Computed values

Formula; Theory; Remark; Result
amorphous La37Hf34Al29 oxide; r²SCAN+rVV10; a learned potential made the glass; "average Born effective charge of Al 2.80 e; average Born effective charge of Hf 4.73 e; average Born effective charge of La 4.11 e; average Born effective charge of O -2.36 e"
glassy Zr0.42Al0.23Hf0.18Si0.17O1.89; r²SCAN+rVV10; a learned potential made the glass; "average Born effective charge of Al 2.99 e; average Born effective charge of Hf 4.77 e; average Born effective charge of O -2.24 e; average Born effective charge of Si 3.47 e; average Born effective charge of Zr 4.93 e"
amorphous Sb24Ge8S68; r²SCAN+rVV10; a learned potential made the glass; "average Born effective charge of Ge 2.74 e; average Born effective charge of S -1.44 e; average Born effective charge of Sb 3.18 e"
glassy Nb0.93Si0.07O2.46; r²SCAN+rVV10; a learned potential made the glass; "average Born effective charge of Nb 6.23 e; average Born effective charge of O -2.47 e; average Born effective charge of Si 4.36 e"
glassy Zr0.91La0.09O1.96; r²SCAN+rVV10; a learned potential made the glass; "average Born effective charge of La 4.37 e; average Born effective charge of O -2.60 e; average Born effective charge of Zr 5.16 e"
glassy Se0.75Ge0.17As0.08; r²SCAN+rVV10; a learned potential made the glass; "average Born effective charge of As 1.64 e; average Born effective charge of Ge 2.39 e; average Born effective charge of Se -0.72 e"
glassy silicon magnesium oxynitride (Si0.6Mg0.4O0.625N0.65); r²SCAN+rVV10; a learned potential made the glass; "average Born effective charge of Mg 2.07 e; average Born effective charge of N -2.27 e; average Born effective charge of O -1.94 e; average Born effective charge of Si 3.11 e"
glassy Sn0.57Ga0.33Zn0.1O1.73; r²SCAN+rVV10; a learned potential made the glass; "average Born effective charge of Ga 3.07 e; average Born effective charge of O -2.06 e; average Born effective charge of Sn 4.12 e; average Born effective charge of Zn 2.21 e"
glassy silicon calcium oxynitride (Si0.61Ca0.39O0.723N0.591); r²SCAN+rVV10; a learned potential made the glass; "average Born effective charge of Ca 2.39 e; average Born effective charge of N -2.29 e; average Born effective charge of O -1.97 e; average Born effective charge of Si 3.03 e"
glassy Ti0.86La0.14O1.93; r²SCAN+rVV10; a learned potential made the glass; "average Born effective charge of La 4.56 e; average Born effective charge of O -2.64 e; average Born effective charge of Ti 5.20 e"
glassy S0.74As0.26; r²SCAN+rVV10; a learned potential made the glass; "average Born effective charge of As 1.87 e; average Born effective charge of S -0.66 e"
amorphous Ge72La5Te23 oxide; r²SCAN+rVV10; a learned potential made the glass; "average Born effective charge of Ge 3.52 e; average Born effective charge of La 4.16 e; average Born effective charge of O -1.85 e; average Born effective charge of Te 3.88 e"
amorphous Bi56Ta44 oxide; r²SCAN+rVV10; a learned potential made the glass; "average Born effective charge of Bi 4.32 e; average Born effective charge of O -2.62 e; average Born effective charge of Ta 6.03 e"
glassy B0.48Al0.29P0.14Si0.09O1.69; r²SCAN+rVV10; a learned potential made the glass; "average Born effective charge of Al 2.76 e; average Born effective charge of B 2.18 e; average Born effective charge of O -1.57 e; average Born effective charge of P 3.52 e; average Born effective charge of Si 3.19 e"
glassy silicon zirconium oxynitride (Si0.75Zr0.25ON0.667); r²SCAN+rVV10; a learned potential made the glass; "average Born effective charge of N -2.44 e; average Born effective charge of O -2.04 e; average Born effective charge of Si 3.37 e; average Born effective charge of Zr 4.53 e"
glassy GaInZnOx (Ga:In:Zn = 68:25:7); r²SCAN+rVV10; a learned potential made the glass; "average Born effective charge of Ga 2.94 e; average Born effective charge of In 3.22 e; average Born effective charge of O -2.01 e; average Born effective charge of Zn 2.16 e"
glassy Se0.76S0.14As0.1; r²SCAN+rVV10; a learned potential made the glass; "average Born effective charge of As 1.71 e; average Born effective charge of S -0.43 e; average Born effective charge of Se -0.14 e"
glassy As0.29Ge0.28Te0.23Se0.2; r²SCAN+rVV10; a learned potential made the glass; "average Born effective charge of As 0.18 e; average Born effective charge of Ge 1.97 e; average Born effective charge of Se -1.71 e; average Born effective charge of Te -1.13 e"
amorphous Sn80Zr14Zn6 oxide; r²SCAN+rVV10; a learned potential made the glass; "average Born effective charge of O -2.14 e; average Born effective charge of Sn 4.18 e; average Born effective charge of Zn 2.27 e; average Born effective charge of Zr 4.94 e"
glassy Al0.56Zr0.26Hf0.18O1.72; r²SCAN+rVV10; a learned potential made the glass; "average Born effective charge of Al 2.94 e; average Born effective charge of Hf 4.70 e; average Born effective charge of O -2.19 e; average Born effective charge of Zr 4.85 e"
glassy Sn0.57Si0.29W0.14O2.14; r²SCAN+rVV10; a learned potential made the glass; "average Born effective charge of O -1.88 e; average Born effective charge of Si 3.51 e; average Born effective charge of Sn 4.03 e; average Born effective charge of W 5.20 e"
glassy silicon zirconium oxynitride (Si0.88Zr0.12O0.24N1.173); r²SCAN+rVV10; a learned potential made the glass; "average Born effective charge of N -2.51 e; average Born effective charge of O -2.16 e; average Born effective charge of Si 3.30 e; average Born effective charge of Zr 4.58 e"
glassy Ta0.59Al0.18Zr0.18Ba0.05O2.15; r²SCAN+rVV10; a learned potential made the glass; "average Born effective charge of Al 3.20 e; average Born effective charge of Ba 2.91 e; average Born effective charge of O -2.37 e; average Born effective charge of Ta 5.75 e; average Born effective charge of Zr 5.39 e"
glassy Hf0.67Si0.27Ti0.06Ox; r²SCAN+rVV10; a learned potential made the glass; "average Born effective charge of Hf 4.84 e; average Born effective charge of O -2.24 e; average Born effective charge of Si 3.59 e; average Born effective charge of Ti 4.50 e"
amorphous In90Sn10 oxide; r²SCAN+rVV10; a learned potential made the glass; "average Born effective charge of In 3.26 e; average Born effective charge of O -2.15 e; average Born effective charge of Sn 4.03 e"
amorphous Zr75Al13Si12 oxide; r²SCAN+rVV10; a learned potential made the glass; "average Born effective charge of Al 3.03 e; average Born effective charge of O -2.38 e; average Born effective charge of Si 3.56 e; average Born effective charge of Zr 5.02 e"
glassy zirconium oxynitride (ZrO0.8N0.8); r²SCAN+rVV10; a learned potential made the glass; "average Born effective charge of N -3.50 e; average Born effective charge of O -2.84 e; average Born effective charge of Zr 5.08 e"
glassy N-Si (45 at.% Si, balance N, 2.8 g/cm3); r²SCAN+rVV10; a learned potential made the glass; "average Born effective charge of N -2.55 e; average Born effective charge of Si 3.12 e"
glassy Si0.54Ge0.22Ti0.16B0.08O1.96; r²SCAN+rVV10; "a learned potential made the glass; the cells have voids"; "average Born effective charge of B 2.40 e; average Born effective charge of Ge 3.37 e; average Born effective charge of O -1.71 e; average Born effective charge of Si 3.36 e; average Born effective charge of Ti 3.92 e"
glassy Zn0.8W0.2O1.4; r²SCAN+rVV10; a learned potential made the glass; "average Born effective charge of O -1.96 e; average Born effective charge of W 5.04 e; average Born effective charge of Zn 2.18 e"
glassy silicon magnesium oxynitride (Si0.77Mg0.23O1.038N0.488); r²SCAN+rVV10; a learned potential made the glass; "average Born effective charge of Mg 2.08 e; average Born effective charge of N -2.13 e; average Born effective charge of O -1.79 e; average Born effective charge of Si 3.15 e"
glassy Al0.56Si0.34Y0.1O1.67; r²SCAN+rVV10; a learned potential made the glass; "average Born effective charge of Al 2.75 e; average Born effective charge of O -1.79 e; average Born effective charge of Si 3.20 e; average Born effective charge of Y 3.56 e"